Computed values

V6N2O (P-31m) by DFT (r2SCAN) => heat of formation -1.11 eV atom⁻¹
CuY2ScN (P4/mmm) by vdW-DF2 => heat of formation -0.82 eV atom⁻¹
BaHfAs2O8 (C2/m) by r2SCAN+D3(BJ)-ATM => heat of formation -2.44 eV atom⁻¹
tetragonal ordered Mg0.5Zn0.5S (I-42d) by mBEEF => heat of formation -1.26 eV atom⁻¹
trigonal TiCr2SiC4 (P3m1) by AM05 => heat of formation 0.21 eV atom⁻¹
NiPd3Si8 (Pm-3m) by r2SCAN+rVV10 (remark: doubtful: it includes the strain energy of another functional's geometry) => heat of formation -0.20 eV atom⁻¹
tetragonal Sc4ZrRh (P4/mmm) by DFT-PBEsol => heat of formation -0.30 eV atom⁻¹
monoclinic NaO2Cl (C2/c) by hybrid DFT (HSE06) => heat of formation -0.61 eV atom⁻¹ [expt.: formation enthalpy -307.02 kJ/mol, or -0.79551 eV/atom (298 K)]
Li2GeSe2Te (Imm2) by hybrid DFT (HSE06) => heat of formation -0.81 eV atom⁻¹
tetragonal Sr5EuMg2Ag4 (I4/mmm) by DFT (r2SCAN) => heat of formation -0.17 eV atom⁻¹
rhombohedral Rh2PtNiAl4 (R-3m) by BEEF-vdW => heat of formation -0.90 eV atom⁻¹
monoclinic GePb3C3Sn (Cm) by PET-OMat-S (machine-learned potential) => heat of formation 1.11 eV atom⁻¹
tetragonal BaHfN2 (P4/nmm) by hybrid DFT (HSE06) => heat of formation -1.40 eV atom⁻¹
trigonal TlMgScCl6 (P312) by PET-OMat-S (machine-learned potential) => heat of formation -2.00 eV atom⁻¹
orthorhombic CaMgTi4O8 (Amm2) by MACE-MPA-0 (machine-learned potential) => heat of formation -3.02 eV atom⁻¹
orthorhombic SrRh2B2 (Fddd) by hybrid DFT (HSE06) (remark: doubtful: it includes the strain energy of another functional's geometry) => heat of formation -0.69 eV atom⁻¹